Calculated properties

r2SCAN+rVV10 run on In2PbS4 (Pnma, no. 62), (301) facet finished: specific surface energy = 0.63 J/m²
r2SCAN run on Al4BaLa12Mn3S28 (P3, no. 143), (01-11) facet finished: specific surface energy = 0.56 J/m²
r2SCAN run on AlCd15PTe31Zn16 (Cm, no. 8), (11-1) facet finished: specific surface energy = 0.30 J/m²
r2SCAN+rVV10 run on InN4SbZn2 (Pmn21, no. 31), (120) facet finished: specific surface energy = 1.42 J/m²
r2SCAN run on AgV5 (P4/nmm, no. 129), (001) facet finished: specific surface energy = 1.05 J/m²
r2SCAN run on B23HNb11V (P1, no. 1), (001) facet finished: specific surface energy = 3.04 J/m²
r2SCAN+rVV10 run on Bi2MgSn (I-42d, no. 122), (211) facet finished: specific surface energy = 0.50 J/m²
r2SCAN run on AgCu4Hf (F-43m, no. 216), (331) facet finished: specific surface energy = 1.98 J/m²
r2SCAN+rVV10 run on Tl5Cu4Sc10S20 (P2/m), (001) surface finished: specific surface energy = 0.23 J/m²
r2SCAN+rVV10 run on Ag2CaO4Sn (C2/c, no. 15), (001) facet finished: specific surface energy = 0.89 J/m²
r2SCAN+rVV10 run on Be3Te4Zn (Pmn21, no. 31), (120) facet finished: specific surface energy = 0.50 J/m²
r2SCAN run on B2MoRe (I41md, no. 109), (112) facet finished: specific surface energy = 1.79 J/m²
r2SCAN+rVV10 run on BSF (P-3m1), (0001) surface finished: specific surface energy = 0.11 J/m²
r2SCAN run on Cd16Be3SnS20 (I-4), (101) surface (remark: may be polar) finished: specific surface energy = 0.58 J/m²
PBEsol run on K2O3Re (Immm, no. 71), (001) facet finished: specific surface energy = 0.20 J/m²
r2SCAN run on Fe6AlGe (P4/mmm), (100) surface finished: specific surface energy = 2.22 J/m²